First-principles data

Compound & Space group & Case & Method & Remark & Result \\
\hline
rocksalt lead selenide & Fm-3m & chlorine dopant on a selenium site & DD-RSH-CAM & a further charge may be stable; this method missed its lab check & highest stable charge 1 e; lowest stable charge 0.00 e \\
chlorinated rutile TiO2(110), with 2.6 terminal Cl and 2.6 bridging Cl per nm² & - & C atom (bonded to 2 H, C and S) of intact adsorbed EtSH, θ = 0.87 nm⁻² & HSE06 ΔSCF on r²SCAN+rVV10 geometries & its lab check passed, but had no case like this & core-level C 1s binding energy (from the vacuum level of the adsorbate-free surface, calibrated to one measured line) 291.31 eV \\
normal spinel magnesium aluminate & - & platinum dopant on a magnesium site & r²SCAN with HSE06 band edges & spin-orbit coupling matters here, and is left out; less sure for a partly filled d or f shell; an unsure finite-size correction; the host's gap may be too narrow & transition level above valence band (+3/+2) 0.84 eV; transition level below conduction band (+3/+2) 6.34 eV \\
zinc-blende SiGe & F-43m & Sn on Ge's site next to a vacancy of Si, an ordered alloy, in its lowest form at each charge & hybrid DFT (HSE06) & not checked against measurements & change in formation energy at a hydrostatic volume change of -1.5% (charge -2, Fermi level at the valence band top) -108 meV; change in formation energy at a hydrostatic volume change of +1.5% (charge -2, Fermi level at the valence band top) 94 meV; change in formation energy at -2% biaxial strain in the (001) plane in the most favourable orientation (charge -2, Fermi level at the valence band top) -441 meV; change in formation energy at +2% biaxial strain in the (001) plane in the most favourable orientation (charge -2, Fermi level at the valence band top) -236 meV; change in formation energy at -1% strain under uniaxial stress along [110] in the most favourable orientation (charge -2, Fermi level at the valence band top) -276 meV; change in formation energy at +1% strain under uniaxial stress along [110] in the most favourable orientation (charge -2, Fermi level at the valence band top) -124 meV \\
hydroxylated hexagonal La2O3(0001), with 10.0 OH per nm² & - & surface O atom (bonded to 3 La, and to Ti of the adsorbate; 1.0 Å below the adsorbate-free surface's top heavy atom) beside the adsorbed product of the step O-H* + TiCl4 → O-TiCl3* + HCl, coverage 0.83 per nm² & PBEsol ΔSCF on r²SCAN+rVV10 geometries & its lab check passed, but had no case like this; one of several forms of this termination; the surface is metastable, as it has a lower form; the substrate's O line converged slowly; the product may have lower forms; a little less sure, as it converged slowly & core-level O 1s binding-energy shift (relative to the substrate's own line) 1.32 eV \\
4H-silicon carbide & - & complex of a vanadium dopant on a silicon site and a carbon vacancy defect, 4H polytype, charge +2, spin 1/2, on the hexagonal site of C and the quasi-cubic site of Si, about Cs symmetry, nucleus: Si with 4 C at 1.88 to 1.90 Å, 3.23 Å from the atom with the most spin, mean of 2 alike & hybrid DFT (HSE06) & the isotropic part lacks core polarization & principal ²⁹Si hyperfine value (smallest in size) -10.5 MHz; principal ²⁹Si hyperfine value (middle in size) -11.2 MHz; principal ²⁹Si hyperfine value (largest in size) -13.5 MHz \\
gaseous TaH(SiH3)2Cp2 & - & - & ωB97X-D3(BJ) & - & dipole moment 5.92 D \\
amorphous multicomponent oxide with In, Ga and Zn cations in a mole ratio of 1:3:6 & - & In atom (bonded to 5 O; to 6 O without the defect; 2.21 Å from the defect) at an O vacancy (charge 0; the missing O was bonded to 1 In, 1 Ga and 2 Zn; nearest metals Zn at 1.6 Å, Zn at 1.7 Å, In at 2.2 Å, Ga at 2.4 Å and Zn at 2.8 Å) & LAK on r²SCAN geometries & such values missed their lab check, which had only other elements; a learned potential made the glass & quadrupole coupling C_Q of ¹¹⁵In -273 MHz \\
elementary step N$_{2}$H$_{4}$* → 2 NH$_{2}$* on an Ru(10-15) slab with 1.8 EtCp/nm² precoverage & - & 1.69 nm² of surface per periodic cell & rev-vdW-DF2 & - & N-N distance in the transition state (breaking bond) 1.76 Å; magnitude of the transition state's imaginary frequency (rigid slab) 489 cm-1; net Bader charge on the adsorbate in the transition state -0.07 e; zero-point correction to the forward barrier -0.09 eV \\
first transition state in the aqueous cleavage of the Ti-N bond of Ti(NH2)3-NHTi(NH2)3 (a cluster model of a nitrogen-rich nitride of Ti) by HO2⁻ (keeping its O-O bond) & - & 3 further explicit waters, etchant at 1 mol/L, a path on which the metal first binds the new group; at this point: Ti-O forms and H transfer & B3LYP-D4/C-PCM & - & Ti-N distance (bond to the leaving group) 2.142 Å; magnitude of the imaginary frequency 680 cm-1 \\
gallium nitride & - & complex of a cadmium dopant on a gallium site and beryllium in an interstitial position, charge +1, C1 but nearly Cs symmetry, local vibrational mode: the 3rd highest of 7, in a phonon gap & RPBE at r²SCAN's lattice & its lab check passed, but had no case like this & harmonic wavenumber 504 cm-1 \\
hydroxylated wurtzite ZnO(0001), with 5.6 bridging OH per nm² & - & C atom (bonded to O, and to O and Zn of the surface) of intact adsorbed CO, coverage 0.92 per nm² & HSE06 ΔSCF on r²SCAN+rVV10 geometries & not checked against measurements; the slab has an unscreened polarization field; a bond of the surface opens & core-level C 1s binding-energy shift (relative to C bonded to O in gaseous CO) -6.38 eV \\
amorphous multicomponent oxide with In, Ga and Zn cations in a mole ratio of 2:3:1 & - & O atom (bonded to 2 In and 1 Ga; 2.43 Å from the defect) at interstitial H (charge -1; as H on metal; nearest metals In at 1.8 Å, Ga at 1.9 Å, In at 2.5 Å, Zn at 2.6 Å and In at 3.2 Å) & DFT (r2SCAN) & not checked against measurements; a learned potential made the glass; usually not the lowest form at this charge; without the cell's charged background, about 0.2 eV higher per unit of positive charge; with the core hole its sign may differ & initial-state O 1s binding-energy shift (relative to its element's mean in the defect-free film) -0.06 eV; initial-state O 1s binding-energy shift (relative to the same atom without the defect) 0.47 eV \\
gaseous SiH2(NEtMe) & - & name: (ethylmethylamido)dihydridosilicon & G0W0@ωB97X-D3(BJ)//ωB97X-D3(BJ) & not checked against measurements & binding energy of occupied level 13 (counted from the highest, with levels of like energy grouped) 16.1 eV; binding energy of occupied level 14 (counted from the highest, with levels of like energy grouped) 17.5 eV; binding energy of occupied level 15 (counted from the highest, with levels of like energy grouped) 17.8 eV; binding energy of occupied level 16 (counted from the highest, with levels of like energy grouped) 20.0 eV; binding energy of occupied level 17 (counted from the highest, with levels of like energy grouped) 22.1 eV; binding energy of occupied level 18 (counted from the highest, with levels of like energy grouped) 24.2 eV \\
tetragonal strontium titanate & - & molybdenum dopant on a titanium site, charge 0, spin 1, about C4h symmetry, nucleus: Ti with 6 O at 1.93 to 2.00 Å, 3.93 Å from the atom with the most spin, mean of 4 alike & r²SCAN on HSE06 geometries & some of the distortion may be the host's own & net spin on the atom (in its Voronoi cell) 0.046 electrons \\
reaction Si$_{3}$H$_{8}$* → SiH$_{3}$SiH$_{2}$* + SiH$_{3}$* on Si-terminated tetragonal MoSi$_{2}$(112) precovered with 6.5 Br per nm² & - & 1.24 nm² of surface per periodic cell & r²SCAN+rVV10//rev-vdW-DF2 & the same calculation in rev-vdW-DF2 missed its lab check on clean surfaces' barriers; the layer has a lower arrangement that the search missed; the barrier may be too high, as the path starts above the reactants' lowest state; the surface itself rearranges; the layer rearranges into a higher form than its reference, and a lower one may exist & energy of the transition state relative to the gas-phase reactant 1.36 eV; energy of the transition state less that on the clean surface, both relative to the gas 1.39 eV \\